DFT results

At the the RPA on the volume (on PBEsol's orbitals) level, Na4GeO4 (space group P-1) shows a V_RPA of 13.57 Å³ per atom.
At the r²SCAN level, monoclinic Zn3B2O6 shows a formation energy per atom of -2.08 eV/atom.